Simulation summary

Task: estimate the BEEF-vdW result for Ga2InB3AsSb5 (space group Pmm2) (remark: doubtful: it includes the strain energy of another functional's geometry).
Answer: formation energy referenced to the Pmm2 phases of Ga2B4AsSb5 and Ga2In4AsSb5 114.0 meV per atom